Computed values

Compound	Symmetry	System	Theory	d_min(H-Cu) [Å]
Cu	Fm-3m	substitutional-interstitial Ru-H pair (Ru on the Cu site), supercell of 108 sites, pair distance 3.20 Å, 3 shared host neighbours, H with 6 neighbouring Cu	r²SCAN	1.80